Relaxed structures from a DFT study of the reaction CH3* + H* → CH4(g) (recombinative desorption) at two neighbouring rebonded atoms at a step's foot (Si-CH3 and Ge-H) on otherwise H-covered Si(001)-2×1 with rebonded SB steps

They can include metastable forms and reference structures, such as a clean host or a free molecule. Learned potentials proposed many of the starting structures, and made any amorphous part.

A slab (CGeH94Si203), relaxed in r2SCAN+rVV10 with the first 128 atoms held:
299
Lattice="15.3748 0 0 0 30.7495 0 0 0 25" pbc="T T F"
H 1.922 0.789 6
H 5.766 0.789 6
H 9.609 0.789 6
H 13.453 0.789 6
H 1.922 3.055 6
H 5.766 3.055 6
H 9.609 3.055 6
H 13.453 3.055 6
H 1.922 4.633 6
H 5.766 4.633 6
H 9.609 4.633 6
H 13.453 4.633 6
H 1.922 6.899 6
H 5.766 6.899 6
H 9.609 6.899 6
H 13.453 6.899 6
H 1.922 8.476 6
H 5.766 8.476 6
H 9.609 8.476 6
H 13.453 8.476 6
H 1.922 10.742 6
H 5.766 10.742 6
H 9.609 10.742 6
H 13.453 10.742 6
H 1.922 12.32 6
H 5.766 12.32 6
H 9.609 12.32 6
H 13.453 12.32 6
H 1.922 14.586 6
H 5.766 14.586 6
H 9.609 14.586 6
H 13.453 14.586 6
H 1.922 16.164 6
H 5.766 16.164 6
H 9.609 16.164 6
H 13.453 16.164 6
H 1.922 18.43 6
H 5.766 18.43 6
H 9.609 18.43 6
H 13.453 18.43 6
H 1.922 20.007 6
H 5.766 20.007 6
H 9.609 20.007 6
H 13.453 20.007 6
H 1.922 22.273 6
H 5.766 22.273 6
H 9.609 22.273 6
H 13.453 22.273 6
H 1.922 23.851 6
H 5.766 23.851 6
H 9.609 23.851 6
H 13.453 23.851 6
H 1.922 26.117 6
H 5.766 26.117 6
H 9.609 26.117 6
H 13.453 26.117 6
H 1.922 27.695 6
H 5.766 27.695 6
H 9.609 27.695 6
H 13.453 27.695 6
H 1.922 29.961 6
H 5.766 29.961 6
H 9.609 29.961 6
H 13.453 29.961 6
Si 1.922 1.922 6.968
Si 5.766 1.922 6.968
Si 9.609 1.922 6.968
Si 13.453 1.922 6.968
Si 1.922 5.766 6.968
Si 5.766 5.766 6.968
Si 9.609 5.766 6.968
Si 13.453 5.766 6.968
Si 1.922 9.609 6.968
Si 5.766 9.609 6.968
Si 9.609 9.609 6.968
Si 13.453 9.609 6.968
Si 1.922 13.453 6.968
Si 5.766 13.453 6.968
Si 9.609 13.453 6.968
Si 13.453 13.453 6.968
Si 1.922 17.297 6.968
Si 5.766 17.297 6.968
Si 9.609 17.297 6.968
Si 13.453 17.297 6.968
Si 1.922 21.14 6.968
Si 5.766 21.14 6.968
Si 9.609 21.14 6.968
Si 13.453 21.14 6.968
Si 1.922 24.984 6.968
Si 5.766 24.984 6.968
Si 9.609 24.984 6.968
Si 13.453 24.984 6.968
Si 1.922 28.828 6.968
Si 5.766 28.828 6.968
Si 9.609 28.828 6.968
Si 13.453 28.828 6.968
Si 0 1.922 8.327
Si 3.844 1.922 8.327
Si 7.687 1.922 8.327
Si 11.531 1.922 8.327
Si 0 5.766 8.327
Si 3.844 5.766 8.327
Si 7.687 5.766 8.327
Si 11.531 5.766 8.327
Si 0 9.609 8.327
Si 3.844 9.609 8.327
Si 7.687 9.609 8.327
Si 11.531 9.609 8.327
Si 0 13.453 8.327
Si 3.844 13.453 8.327
Si 7.687 13.453 8.327
Si 11.531 13.453 8.327
Si 0 17.297 8.327
Si 3.844 17.297 8.327
Si 7.687 17.297 8.327
Si 11.531 17.297 8.327
Si 0 21.14 8.327
Si 3.844 21.14 8.327
Si 7.687 21.14 8.327
Si 11.531 21.14 8.327
Si 0 24.984 8.327
Si 3.844 24.984 8.327
Si 7.687 24.984 8.327
Si 11.531 24.984 8.327
Si 0 28.828 8.327
Si 3.844 28.828 8.327
Si 7.687 28.828 8.327
Si 11.531 28.828 8.327
Si 0 3.844 9.63
Si 3.844 3.844 9.63
Si 7.688 3.844 9.629
Si 11.531 3.843 9.63
Si 3.866 11.527 9.615
Si 7.669 11.528 9.616
Si 11.549 11.525 9.619
Si 15.355 11.527 9.616
Si 3.863 26.911 9.616
Si 7.668 26.911 9.615
Si 11.551 26.911 9.615
Si 15.355 26.911 9.615
Si 3.869 15.38 9.669
Si 7.662 15.381 9.669
Si 11.555 15.38 9.67
Si 15.35 15.381 9.669
Si 3.876 19.219 9.71
Si 7.654 19.219 9.71
Si 11.564 19.219 9.711
Si 15.341 19.218 9.711
Si 3.868 23.057 9.669
Si 7.662 23.057 9.668
Si 11.556 23.057 9.669
Si 15.35 23.057 9.669
Si 0.001 7.717 9.792
Si 3.846 7.717 9.793
Si 7.684 7.717 9.792
Si 11.533 7.718 9.795
Si 3.846 30.719 9.794
Si 7.685 30.719 9.794
Si 11.533 30.719 9.794
Si 15.373 30.719 9.795
Si 1.922 3.843 10.944
Si 5.766 3.844 10.944
Si 9.609 3.842 10.944
Si 13.453 3.842 10.944
Si 1.923 11.498 10.867
Si 9.607 11.497 10.874
Si 1.922 26.94 10.869
Si 9.609 26.94 10.869
Si 5.768 11.582 10.958
Si 13.453 11.578 10.96
Si 1.922 15.381 10.952
Si 9.608 15.379 10.954
Si 1.921 19.218 11.006
Si 9.608 19.219 11.005
Si 1.922 23.056 10.953
Si 9.609 23.057 10.952
Si 5.765 26.857 10.958
Si 13.453 26.857 10.958
Si 5.766 15.428 11.073
Si 13.453 15.427 11.073
Si 5.765 23.009 11.073
Si 13.453 23.009 11.073
Si 1.924 7.757 11.233
Si 5.765 7.78 11.244
Si 9.606 7.756 11.231
Si 13.457 7.773 11.242
Si 5.765 19.219 11.173
Si 13.453 19.218 11.174
Si 1.922 30.679 11.234
Si 5.766 30.659 11.245
Si 9.609 30.679 11.234
Si 13.453 30.659 11.245
Si 1.923 13.394 12.16
Si 9.606 13.395 12.168
Si 1.922 25.043 12.161
Si 9.609 25.044 12.161
Si 5.77 13.472 12.34
Si 13.454 13.47 12.342
Si 1.921 17.269 12.304
Si 9.607 17.27 12.303
Si 1.921 21.168 12.304
Si 9.609 21.169 12.303
Si 5.765 24.967 12.338
Si 13.453 24.966 12.338
Si 1.922 2.009 12.428
Si 5.765 2.003 12.426
Si 9.609 2.009 12.429
Si 13.453 2.002 12.427
Si 1.922 5.677 12.428
Si 5.765 5.686 12.424
Si 9.609 5.677 12.426
Si 13.454 5.682 12.426
Si 1.929 9.848 12.523
Si 9.574 9.843 12.52
Si 1.922 28.588 12.525
Si 9.609 28.588 12.525
Si 5.77 9.881 12.558
Si 13.479 9.87 12.552
Si 5.765 17.274 12.554
Si 13.452 17.272 12.556
Si 5.765 21.165 12.555
Si 13.452 21.165 12.556
Si 5.765 28.558 12.559
Si 13.453 28.557 12.559
Si -0.001 2.637 13.642
Si 3.845 2.638 13.641
Si 7.686 2.638 13.641
Si 11.533 2.638 13.641
Si -0.001 5.048 13.641
Si 3.846 5.049 13.641
Si 7.685 5.049 13.639
Si 11.532 5.049 13.64
Si 0.065 13.132 13.568
Si 3.784 13.135 13.565
Si 7.749 13.123 13.574
Si 11.468 13.162 13.573
Si 0.062 25.303 13.567
Si 3.781 25.303 13.567
Si 7.75 25.304 13.566
Si 11.468 25.304 13.567
Si 0.036 10.633 13.736
Si 3.824 10.635 13.731
Si 0.024 27.802 13.736
Si 3.82 27.802 13.736
Si 7.711 27.802 13.736
Si 11.507 27.802 13.736
Si 7.699 10.615 13.775
Ge 11.506 10.621 13.768
Si 0.115 17.18 13.804
Si 3.728 17.181 13.803
Si 7.801 17.183 13.803
Si 11.413 17.189 13.803
Si 0.115 21.256 13.804
Si 3.728 21.256 13.803
Si 7.802 21.258 13.803
Si 11.415 21.26 13.803
Si 0.714 15.067 14.9
Si 3.134 15.068 14.899
Si 8.393 15.069 14.899
Si 10.813 15.085 14.906
Si 0.711 23.37 14.9
Si 3.132 23.37 14.9
Si 8.398 23.371 14.9
Si 10.819 23.372 14.9
H 0 2.111 15.039
H 3.845 2.112 15.039
H 7.686 2.114 15.04
H 11.531 2.112 15.039
H -0.001 5.575 15.039
H 3.845 5.576 15.038
H 7.687 5.577 15.037
H 11.531 5.576 15.038
Si 0.715 19.218 14.98
Si 3.129 19.219 14.98
Si 8.4 19.221 14.98
Si 10.815 19.225 14.98
H 0.049 10.139 15.145
H 3.804 10.145 15.142
H 0.039 28.293 15.146
H 3.804 28.294 15.146
H 7.727 28.294 15.146
H 11.492 28.294 15.145
H 11.498 10.112 15.22
H 7.707 8.899 15.572
C 7.717 9.991 15.552
H 8.613 10.336 16.073
H 6.843 10.353 16.096
H 0.23 15.067 16.314
H 3.619 15.068 16.312
H 7.908 15.075 16.312
H 11.298 15.086 16.32
H 0.227 23.369 16.313
H 3.616 23.37 16.313
H 7.913 23.371 16.313
H 11.304 23.371 16.313
H 0.221 19.219 16.39
H 3.623 19.218 16.39
H 7.906 19.221 16.39
H 11.309 19.223 16.39

A slab (GeH90Si203), relaxed in r2SCAN+rVV10 with the first 128 atoms held:
294
Lattice="15.3748 0 0 0 30.7495 0 0 0 25" pbc="T T F"
H 1.922 0.789 6
H 5.766 0.789 6
H 9.609 0.789 6
H 13.453 0.789 6
H 1.922 3.055 6
H 5.766 3.055 6
H 9.609 3.055 6
H 13.453 3.055 6
H 1.922 4.633 6
H 5.766 4.633 6
H 9.609 4.633 6
H 13.453 4.633 6
H 1.922 6.899 6
H 5.766 6.899 6
H 9.609 6.899 6
H 13.453 6.899 6
H 1.922 8.476 6
H 5.766 8.476 6
H 9.609 8.476 6
H 13.453 8.476 6
H 1.922 10.742 6
H 5.766 10.742 6
H 9.609 10.742 6
H 13.453 10.742 6
H 1.922 12.32 6
H 5.766 12.32 6
H 9.609 12.32 6
H 13.453 12.32 6
H 1.922 14.586 6
H 5.766 14.586 6
H 9.609 14.586 6
H 13.453 14.586 6
H 1.922 16.164 6
H 5.766 16.164 6
H 9.609 16.164 6
H 13.453 16.164 6
H 1.922 18.43 6
H 5.766 18.43 6
H 9.609 18.43 6
H 13.453 18.43 6
H 1.922 20.007 6
H 5.766 20.007 6
H 9.609 20.007 6
H 13.453 20.007 6
H 1.922 22.273 6
H 5.766 22.273 6
H 9.609 22.273 6
H 13.453 22.273 6
H 1.922 23.851 6
H 5.766 23.851 6
H 9.609 23.851 6
H 13.453 23.851 6
H 1.922 26.117 6
H 5.766 26.117 6
H 9.609 26.117 6
H 13.453 26.117 6
H 1.922 27.695 6
H 5.766 27.695 6
H 9.609 27.695 6
H 13.453 27.695 6
H 1.922 29.961 6
H 5.766 29.961 6
H 9.609 29.961 6
H 13.453 29.961 6
Si 1.922 1.922 6.968
Si 5.766 1.922 6.968
Si 9.609 1.922 6.968
Si 13.453 1.922 6.968
Si 1.922 5.766 6.968
Si 5.766 5.766 6.968
Si 9.609 5.766 6.968
Si 13.453 5.766 6.968
Si 1.922 9.609 6.968
Si 5.766 9.609 6.968
Si 9.609 9.609 6.968
Si 13.453 9.609 6.968
Si 1.922 13.453 6.968
Si 5.766 13.453 6.968
Si 9.609 13.453 6.968
Si 13.453 13.453 6.968
Si 1.922 17.297 6.968
Si 5.766 17.297 6.968
Si 9.609 17.297 6.968
Si 13.453 17.297 6.968
Si 1.922 21.14 6.968
Si 5.766 21.14 6.968
Si 9.609 21.14 6.968
Si 13.453 21.14 6.968
Si 1.922 24.984 6.968
Si 5.766 24.984 6.968
Si 9.609 24.984 6.968
Si 13.453 24.984 6.968
Si 1.922 28.828 6.968
Si 5.766 28.828 6.968
Si 9.609 28.828 6.968
Si 13.453 28.828 6.968
Si 0 1.922 8.327
Si 3.844 1.922 8.327
Si 7.687 1.922 8.327
Si 11.531 1.922 8.327
Si 0 5.766 8.327
Si 3.844 5.766 8.327
Si 7.687 5.766 8.327
Si 11.531 5.766 8.327
Si 0 9.609 8.327
Si 3.844 9.609 8.327
Si 7.687 9.609 8.327
Si 11.531 9.609 8.327
Si 0 13.453 8.327
Si 3.844 13.453 8.327
Si 7.687 13.453 8.327
Si 11.531 13.453 8.327
Si 0 17.297 8.327
Si 3.844 17.297 8.327
Si 7.687 17.297 8.327
Si 11.531 17.297 8.327
Si 0 21.14 8.327
Si 3.844 21.14 8.327
Si 7.687 21.14 8.327
Si 11.531 21.14 8.327
Si 0 24.984 8.327
Si 3.844 24.984 8.327
Si 7.687 24.984 8.327
Si 11.531 24.984 8.327
Si 0 28.828 8.327
Si 3.844 28.828 8.327
Si 7.687 28.828 8.327
Si 11.531 28.828 8.327
Si 0 3.844 9.629
Si 3.842 3.844 9.63
Si 7.689 3.843 9.63
Si 11.533 3.843 9.628
Si 3.85 11.524 9.614
Si 7.689 11.528 9.621
Si 11.551 11.519 9.633
Si 15.339 11.528 9.617
Si 3.863 26.911 9.616
Si 7.668 26.911 9.615
Si 11.551 26.911 9.615
Si 15.355 26.911 9.615
Si 3.863 15.383 9.667
Si 7.665 15.382 9.668
Si 11.561 15.383 9.669
Si 15.345 15.381 9.668
Si 3.876 19.219 9.711
Si 7.654 19.219 9.71
Si 11.565 19.22 9.709
Si 15.341 19.219 9.71
Si 3.868 23.057 9.669
Si 7.662 23.057 9.668
Si 11.556 23.057 9.668
Si 15.35 23.057 9.668
Si 3.837 7.713 9.786
Si 7.693 7.714 9.786
Si 11.546 7.714 9.792
Si 15.369 7.716 9.793
Si 3.845 30.719 9.795
Si 7.686 30.719 9.795
Si 11.533 30.719 9.794
Si 15.373 30.719 9.794
Si 1.921 3.844 10.944
Si 5.765 3.84 10.942
Si 9.612 3.84 10.942
Si 13.454 3.846 10.945
Si 1.91 11.497 10.867
Si 9.606 11.501 10.925
Si 5.775 11.6 10.942
Si 1.922 26.94 10.869
Si 9.609 26.942 10.868
Si 13.447 11.568 10.98
Si 1.917 15.382 10.952
Si 9.613 15.391 10.95
Si 1.921 19.22 11.006
Si 9.61 19.225 11.003
Si 1.921 23.057 10.953
Si 9.609 23.06 10.951
Si 5.765 26.858 10.957
Si 13.453 26.858 10.957
Si 5.764 15.446 11.063
Si 13.453 15.419 11.08
Si 5.765 23.012 11.072
Si 13.453 23.011 11.072
Si 9.613 7.745 11.22
Si 1.921 7.757 11.232
Si 5.765 7.753 11.216
Si 5.765 19.224 11.173
Si 13.454 19.22 11.173
Si 1.921 30.68 11.234
Si 5.766 30.659 11.245
Si 9.61 30.68 11.234
Si 13.453 30.661 11.245
Si 13.462 7.797 11.252
Si 1.909 13.395 12.158
Si 9.661 13.423 12.184
Si 1.921 25.044 12.161
Si 9.609 25.046 12.161
Si 5.752 13.492 12.328
Si 1.919 17.27 12.303
Si 9.614 17.28 12.302
Si 1.921 21.169 12.303
Si 9.61 21.174 12.302
Si 5.765 24.969 12.338
Si 13.453 24.968 12.337
Si 1.921 2.01 12.428
Si 5.766 2.003 12.427
Si 9.612 2.009 12.429
Si 13.454 2.005 12.425
Si 1.92 5.678 12.427
Si 5.765 5.678 12.427
Si 9.614 5.673 12.423
Si 13.455 5.693 12.418
Si 13.431 13.466 12.352
Si 1.921 9.848 12.523
Si 5.736 9.843 12.524
Si 1.921 28.589 12.525
Si 9.609 28.59 12.524
Si 9.754 9.78 12.579
Si 13.406 9.88 12.58
Si 5.763 17.281 12.557
Si 13.452 17.274 12.553
Si 5.765 21.169 12.556
Si 13.453 21.167 12.554
Si 5.765 28.559 12.559
Si 13.453 28.559 12.558
Si 7.767 10.739 13.307
Si 7.757 13.214 13.532
Si 3.845 2.638 13.641
Si 7.687 2.64 13.639
Si 11.535 2.642 13.641
Si 15.373 2.641 13.641
Si 3.842 5.049 13.641
Si 7.69 5.052 13.637
Si 11.539 5.053 13.638
Si 15.37 5.052 13.639
Si 0.052 13.122 13.565
Si 3.775 13.147 13.561
Si 11.477 13.13 13.63
Si 0.062 25.304 13.567
Si 3.781 25.304 13.567
Si 7.749 25.307 13.566
Si 11.469 25.308 13.566
Si 0.01 10.616 13.723
Si 3.82 10.655 13.725
Si 0.023 27.803 13.736
Si 3.82 27.803 13.736
Si 7.711 27.805 13.736
Si 11.508 27.805 13.735
Si 0.113 17.179 13.803
Si 3.725 17.185 13.803
Si 7.805 17.199 13.799
Si 11.417 17.203 13.806
Si 0.115 21.257 13.803
Si 3.727 21.258 13.803
Si 7.803 21.265 13.802
Si 11.416 21.268 13.802
Ge 11.551 10.502 14.147
Si 0.705 15.06 14.895
Si 3.125 15.074 14.901
Si 8.426 15.109 14.918
Si 10.845 15.097 14.898
Si 0.711 23.37 14.9
Si 3.131 23.371 14.9
Si 8.399 23.376 14.901
Si 10.82 23.378 14.9
H 0 2.114 15.039
H 3.845 2.113 15.039
H 7.687 2.118 15.039
H 11.533 2.115 15.038
H -0.001 5.578 15.037
H 3.846 5.577 15.038
H 7.689 5.579 15.034
H 11.531 5.581 15.035
Si 0.712 19.218 14.979
Si 3.127 19.221 14.981
Si 8.405 19.233 14.982
Si 10.819 19.237 14.979
H 0.05 10.139 15.138
H 3.847 10.15 15.129
H 0.039 28.295 15.145
H 3.804 28.295 15.145
H 7.727 28.296 15.145
H 11.492 28.297 15.145
H 0.228 15.067 16.311
H 3.616 15.067 16.312
H 7.908 15.081 16.318
H 11.306 15.122 16.32
H 0.227 23.369 16.313
H 3.615 23.37 16.314
H 7.914 23.373 16.313
H 11.305 23.375 16.313
H 0.22 19.219 16.39
H 3.622 19.219 16.39
H 7.906 19.228 16.39
H 11.313 19.234 16.389

A slab (CGeH96Si203), relaxed in r2SCAN+rVV10 with the first 128 atoms held:
301
Lattice="15.3748 0 0 0 30.7495 0 0 0 25" pbc="T T F"
H 1.922 0.789 6
H 5.766 0.789 6
H 9.609 0.789 6
H 13.453 0.789 6
H 1.922 3.055 6
H 5.766 3.055 6
H 9.609 3.055 6
H 13.453 3.055 6
H 1.922 4.633 6
H 5.766 4.633 6
H 9.609 4.633 6
H 13.453 4.633 6
H 1.922 6.899 6
H 5.766 6.899 6
H 9.609 6.899 6
H 13.453 6.899 6
H 1.922 8.476 6
H 5.766 8.476 6
H 9.609 8.476 6
H 13.453 8.476 6
H 1.922 10.742 6
H 5.766 10.742 6
H 9.609 10.742 6
H 13.453 10.742 6
H 1.922 12.32 6
H 5.766 12.32 6
H 9.609 12.32 6
H 13.453 12.32 6
H 1.922 14.586 6
H 5.766 14.586 6
H 9.609 14.586 6
H 13.453 14.586 6
H 1.922 16.164 6
H 5.766 16.164 6
H 9.609 16.164 6
H 13.453 16.164 6
H 1.922 18.43 6
H 5.766 18.43 6
H 9.609 18.43 6
H 13.453 18.43 6
H 1.922 20.007 6
H 5.766 20.007 6
H 9.609 20.007 6
H 13.453 20.007 6
H 1.922 22.273 6
H 5.766 22.273 6
H 9.609 22.273 6
H 13.453 22.273 6
H 1.922 23.851 6
H 5.766 23.851 6
H 9.609 23.851 6
H 13.453 23.851 6
H 1.922 26.117 6
H 5.766 26.117 6
H 9.609 26.117 6
H 13.453 26.117 6
H 1.922 27.695 6
H 5.766 27.695 6
H 9.609 27.695 6
H 13.453 27.695 6
H 1.922 29.961 6
H 5.766 29.961 6
H 9.609 29.961 6
H 13.453 29.961 6
Si 1.922 1.922 6.968
Si 5.766 1.922 6.968
Si 9.609 1.922 6.968
Si 13.453 1.922 6.968
Si 1.922 5.766 6.968
Si 5.766 5.766 6.968
Si 9.609 5.766 6.968
Si 13.453 5.766 6.968
Si 1.922 9.609 6.968
Si 5.766 9.609 6.968
Si 9.609 9.609 6.968
Si 13.453 9.609 6.968
Si 1.922 13.453 6.968
Si 5.766 13.453 6.968
Si 9.609 13.453 6.968
Si 13.453 13.453 6.968
Si 1.922 17.297 6.968
Si 5.766 17.297 6.968
Si 9.609 17.297 6.968
Si 13.453 17.297 6.968
Si 1.922 21.14 6.968
Si 5.766 21.14 6.968
Si 9.609 21.14 6.968
Si 13.453 21.14 6.968
Si 1.922 24.984 6.968
Si 5.766 24.984 6.968
Si 9.609 24.984 6.968
Si 13.453 24.984 6.968
Si 1.922 28.828 6.968
Si 5.766 28.828 6.968
Si 9.609 28.828 6.968
Si 13.453 28.828 6.968
Si 0 1.922 8.327
Si 3.844 1.922 8.327
Si 7.687 1.922 8.327
Si 11.531 1.922 8.327
Si 0 5.766 8.327
Si 3.844 5.766 8.327
Si 7.687 5.766 8.327
Si 11.531 5.766 8.327
Si 0 9.609 8.327
Si 3.844 9.609 8.327
Si 7.687 9.609 8.327
Si 11.531 9.609 8.327
Si 0 13.453 8.327
Si 3.844 13.453 8.327
Si 7.687 13.453 8.327
Si 11.531 13.453 8.327
Si 0 17.297 8.327
Si 3.844 17.297 8.327
Si 7.687 17.297 8.327
Si 11.531 17.297 8.327
Si 0 21.14 8.327
Si 3.844 21.14 8.327
Si 7.687 21.14 8.327
Si 11.531 21.14 8.327
Si 0 24.984 8.327
Si 3.844 24.984 8.327
Si 7.687 24.984 8.327
Si 11.531 24.984 8.327
Si 0 28.828 8.327
Si 3.844 28.828 8.327
Si 7.687 28.828 8.327
Si 11.531 28.828 8.327
Si 0 3.844 9.63
Si 3.843 3.844 9.63
Si 7.688 3.844 9.63
Si 11.531 3.843 9.63
Si 3.864 11.527 9.615
Si 7.669 11.527 9.616
Si 11.551 11.525 9.618
Si 15.355 11.527 9.616
Si 3.863 26.911 9.616
Si 7.668 26.911 9.616
Si 11.551 26.911 9.616
Si 15.355 26.911 9.616
Si 3.869 15.38 9.669
Si 7.663 15.381 9.669
Si 11.556 15.38 9.67
Si 15.35 15.381 9.669
Si 3.876 19.219 9.71
Si 7.654 19.219 9.71
Si 11.564 19.218 9.711
Si 15.342 19.218 9.711
Si 3.868 23.057 9.669
Si 7.662 23.057 9.668
Si 11.556 23.057 9.669
Si 15.35 23.057 9.669
Si 0 7.717 9.793
Si 3.846 7.717 9.794
Si 7.683 7.717 9.792
Si 11.533 7.718 9.795
Si 3.846 30.719 9.794
Si 7.685 30.719 9.794
Si 11.533 30.719 9.794
Si 15.373 30.719 9.794
Si 1.922 3.843 10.944
Si 5.766 3.843 10.944
Si 9.609 3.842 10.944
Si 13.453 3.842 10.944
Si 1.923 11.498 10.868
Si 9.61 11.496 10.872
Si 1.922 26.94 10.869
Si 9.609 26.94 10.869
Si 5.766 11.581 10.957
Si 13.454 11.577 10.962
Si 1.922 15.381 10.953
Si 9.609 15.38 10.954
Si 1.921 19.218 11.006
Si 9.609 19.219 11.005
Si 1.922 23.056 10.953
Si 9.609 23.057 10.952
Si 5.765 26.857 10.957
Si 13.453 26.857 10.958
Si 5.766 15.429 11.073
Si 13.454 15.427 11.074
Si 5.765 23.009 11.072
Si 13.453 23.009 11.073
Si 1.923 7.757 11.234
Si 5.765 7.777 11.244
Si 9.606 7.753 11.232
Si 13.457 7.773 11.243
Si 5.765 19.219 11.173
Si 13.453 19.218 11.174
Si 1.922 30.679 11.234
Si 5.765 30.659 11.245
Si 9.609 30.679 11.234
Si 13.453 30.659 11.245
Si 1.923 13.394 12.161
Si 9.611 13.394 12.166
Si 1.922 25.043 12.161
Si 9.609 25.044 12.161
Si 5.766 13.471 12.338
Si 13.455 13.47 12.342
Si 1.921 17.269 12.304
Si 9.608 17.27 12.303
Si 1.921 21.168 12.304
Si 9.609 21.169 12.303
Si 5.765 24.967 12.338
Si 13.453 24.967 12.338
Si 1.922 2.009 12.428
Si 5.765 2.003 12.426
Si 9.609 2.009 12.428
Si 13.453 2.002 12.427
Si 1.922 5.677 12.429
Si 5.765 5.683 12.426
Si 9.609 5.676 12.428
Si 13.454 5.682 12.426
Si 1.929 9.848 12.523
Si 9.584 9.841 12.518
Si 1.922 28.588 12.525
Si 9.609 28.588 12.525
Si 5.76 9.879 12.556
Si 13.48 9.871 12.554
Si 5.765 17.274 12.555
Si 13.453 17.272 12.556
Si 5.765 21.165 12.555
Si 13.453 21.165 12.556
Si 5.765 28.558 12.559
Si 13.453 28.557 12.559
Si -0.001 2.637 13.642
Si 3.845 2.638 13.642
Si 7.686 2.637 13.641
Si 11.533 2.638 13.642
Si -0.001 5.048 13.642
Si 3.845 5.049 13.642
Si 7.685 5.048 13.641
Si 11.533 5.049 13.641
Si 0.066 13.132 13.569
Si 3.782 13.135 13.567
Si 7.75 13.135 13.568
Si 11.469 13.163 13.575
Si 0.062 25.303 13.567
Si 3.781 25.303 13.567
Si 7.75 25.304 13.567
Si 11.468 25.304 13.567
Si 0.037 10.632 13.737
Si 3.821 10.636 13.736
Si 7.7 10.633 13.734
Si 0.024 27.802 13.736
Si 3.82 27.802 13.736
Si 7.711 27.802 13.736
Si 11.507 27.803 13.736
Ge 11.508 10.622 13.774
Si 0.115 17.18 13.804
Si 3.728 17.181 13.803
Si 7.801 17.184 13.803
Si 11.414 17.19 13.803
Si 0.115 21.256 13.804
Si 3.728 21.257 13.803
Si 7.802 21.258 13.803
Si 11.415 21.26 13.803
Si 0.713 15.067 14.901
Si 3.134 15.068 14.901
Si 8.395 15.072 14.903
Si 10.815 15.085 14.908
Si 0.711 23.37 14.9
Si 3.132 23.37 14.9
Si 8.398 23.371 14.9
Si 10.819 23.372 14.9
H 0 2.111 15.039
H 3.844 2.111 15.039
H 7.686 2.111 15.039
H 11.532 2.112 15.039
H -0.001 5.574 15.039
H 3.845 5.575 15.039
H 7.686 5.573 15.039
H 11.532 5.576 15.038
Si 0.714 19.219 14.98
Si 3.129 19.219 14.98
Si 8.401 19.222 14.98
Si 10.815 19.225 14.98
H 0.05 10.139 15.146
H 3.805 10.143 15.145
H 7.722 10.136 15.141
H 0.04 28.293 15.146
H 3.804 28.293 15.146
H 7.727 28.294 15.146
H 11.491 28.294 15.146
H 11.49 10.111 15.225
H 0.229 15.067 16.315
H 3.619 15.069 16.314
H 7.907 15.073 16.315
H 11.3 15.085 16.321
H 0.227 23.369 16.314
H 3.616 23.369 16.313
H 7.914 23.37 16.313
H 11.303 23.371 16.313
H 0.221 19.219 16.391
H 3.623 19.219 16.39
H 7.907 19.222 16.39
H 11.309 19.223 16.39
H 8.783 9.89 17.645
H 7.009 9.805 17.685
C 7.919 9.648 18.26
H 7.976 8.608 18.572
H 7.908 10.29 19.139
